Compound & Symmetry & Method & Result \\
\hline
Cr3B2 & P4/mbm & r2SCAN & NN B–B separation 1.80 angstrom; shortest Cr–B distance 2.18 angstrom \\
ZnGa3ON3 & P1 & r2SCAN & shortest Ga–N distance 1.86 angstrom; shortest Ga–O distance 1.86 angstrom; shortest Zn–N distance 1.91 angstrom \\
CsCdCmTe$_{3}$ & Cmcm & r2SCAN+rVV10 & shortest Cd–Te distance 2.79 angstrom; shortest Cm–Te bond length 3.16 angstrom; shortest Cs–Te distance 3.81 angstrom \\
B2 UAs & - & r2SCAN & shortest U–As distance 3.07 angstrom \\
NaTl$_{3}$W$_{2}$O$_{8}$ & P-3m1 & r2SCAN & shortest W–O distance 1.78 angstrom; shortest Na–O distance 2.46 angstrom; shortest Tl–O distance 2.48 angstrom \\
MoRuP & P-62m & r2SCAN & shortest Ru–P distance 2.27 angstrom; shortest Mo–P distance 2.45 angstrom \\
SmH$_{2}$Br & R-3m & r2SCAN+rVV10 & shortest Sm–H distance 2.23 angstrom; shortest Sm–Br distance 2.96 angstrom \\
CaPd4Al8 & I4/mmm & r2SCAN & shortest Pd–Al distance 2.59 angstrom; NN Al–Al separation 2.67 angstrom; shortest Ca–Al distance 3.07 angstrom \\
SmRu$_{3}$B$_{2}$ & P6/mmm & r2SCAN & shortest Ru–B distance 2.19 angstrom; NN Sm–Sm separation 3.02 angstrom \\
KF4 & P4/mbm & r2SCAN & NN F–F separation 1.40 angstrom; shortest K–F distance 2.73 angstrom \\
Ca$_{9}$CdO$_{10}$ & C2/m & r2SCAN & shortest Ca–O distance 2.37 angstrom; shortest Cd–O distance 2.41 angstrom \\
Mg$_{2}$PdSi & R3m & r2SCAN & shortest Pd–Si distance 2.49 angstrom; shortest Mg–Pd distance 2.75 angstrom; shortest Mg–Si distance 2.79 angstrom \\
YZrGa & I4/mmm & r2SCAN & shortest Zr–Ga distance 2.94 angstrom; shortest Y–Ga distance 3.09 angstrom \\
Rb$_{2}$Cu$_{2}$Cl$_{5}$ & Ima2 & r2SCAN+U+rVV10 & shortest Cu–Cl distance 2.26 angstrom; shortest Rb–Cl distance 3.13 angstrom \\
Tb$_{3}$Os$_{4}$Ge$_{13}$ & Pm-3n & r2SCAN & shortest Os–Ge distance 2.49 angstrom; NN Ge–Ge separation 2.60 angstrom; shortest Tb–Os distance 3.19 angstrom \\
Mg5Sn2 & Cmcm & r2SCAN & shortest Mg–Sn distance 2.87 angstrom \\